Computed values

Q: What does r²SCAN give for LaMnFeCrN4 (#129)?
A: The ΔH_f is -0.6 eV/atom.

Task: estimate the r²SCAN result for Mg2Sb2O7 (Fd-3m).
Answer: ΔH_f -2.0 eV/atom

Q: What does r²SCAN give for K2GeSi (#195)?
A: The ΔH_f is -0.2 eV/atom.

Task: estimate the HSE06 result for BiFeO4 (I41md).
Answer: ΔH_f -1.1 eV/atom

Q: What does r²SCAN give for CaAl4As4S (#156)?
A: The ΔH_f is -1.0 eV/atom.

Q: What does r²SCANh give for Sr2SiS4 (#4)?
A: The ΔH_f is -1.8 eV/atom.

Task: estimate the r²SCAN+rVV10 result for GeW2S6 (#2).
Answer: ΔH_f -0.7 eV/atom

Task: estimate the r²SCAN result for Y2UFe6Ru3B6 (#166).
Answer: ΔH_f -0.3 eV/atom

Q: What does r²SCAN give for strontium iridium oxide (SrIrO3) (#63)?
A: The ΔH_f is -1.8 eV/atom.

Q: What does r²SCAN give for intermetallic LaMgCu4 (#216)?
A: The ΔH_f is -0.1 eV/atom.

Task: estimate the r²SCAN result for rubidium beryllium antimonide (RbBeSb) (#139).
Answer: ΔH_f -0.1 eV/atom

Q: What does r²SCAN+rVV10 give for cesium silver protactinium telluride (Cs2Ag2PaTe4) (#21)?
A: The ΔH_f is -0.8 eV/atom.

Q: What does PBEsol give for intermetallic MnIrGa2 (#139)?
A: The ΔH_f is -0.3 eV/atom.

Q: What does r²SCAN+rVV10 give for palladium gold gallium oxide (Pd2AuGaO5) (#11)?
A: The ΔH_f is -0.9 eV/atom.

Task: estimate the r²SCAN+U result for MnTeO3 (#62).
Answer: ΔH_f -1.5 eV/atom

Q: What does r²SCAN+rVV10 give for molybdenum nickel phosphide (Mo5NiP2) (#1) (spin-unpolarized)?
A: The ΔH_f is -0.3 eV/atom.

Task: estimate the r²SCAN+rVV10 result for TeO (P21).
Answer: ΔH_f -0.8 eV/atom

Measurements on La2Al2O6 (R-3c) find a formation enthalpy of -3588 kJ/mol, or -3.7185 eV/atom (298 K).
Q: What does r²SCAN give for lanthanum aluminum oxide (LaAlO3) (#140)?
A: The ΔH_f is -3.6 eV/atom.

Q: What does r²SCAN+rVV10 give for chalcopyrite MgSiN2?
A: The ΔH_f is -1.4 eV/atom.

Q: What does r²SCAN give for titanium tungsten silicide (TiW4Si3) (#140)?
A: The ΔH_f is -0.3 eV/atom.

Task: estimate the r²SCAN+rVV10 result for BaGe2Te3 (#167).
Answer: ΔH_f -0.6 eV/atom

Q: What does r²SCAN+rVV10 give for lanthanum bismuth tin sulfide (LaBiSnS5) (#11)?
A: The ΔH_f is -1.1 eV/atom.

Task: estimate the r²SCAN result for NaLiTi3(CN2)3N2 (#8).
Answer: ΔH_f -0.7 eV/atom

Task: estimate the r²SCAN result for titanium boride (Ti2B) (#140).
Answer: ΔH_f -0.4 eV/atom

Task: estimate the r²SCAN result for intermetallic La2Rh3Bi2 (#199).
Answer: ΔH_f -0.8 eV/atom

Task: estimate the r²SCAN result for barium strontium iron nitride (Ba2SrFeN3) (#11).
Answer: ΔH_f -0.8 eV/atom

Task: estimate the r²SCAN+rVV10 result for tin niobium telluride (Sn3NbTe5) (#143).
Answer: ΔH_f -0.3 eV/atom

Q: What does r²SCAN give for copper zinc oxide (Cu3Zn2O5) (#115)?
A: The ΔH_f is -1.1 eV/atom.

Task: estimate the r²SCAN result for intermetallic Y2AgIn2 (#12).
Answer: ΔH_f -0.5 eV/atom

Task: estimate the r²SCAN result for MgReN3 (P21).
Answer: ΔH_f -0.3 eV/atom

Q: What does r²SCAN give for scandium nickel silicide (ScNi4Si3) (#63)?
A: The ΔH_f is -0.7 eV/atom.

Q: What does r²SCAN give for Pd6SnGeSb (#174)?
A: The ΔH_f is -0.5 eV/atom.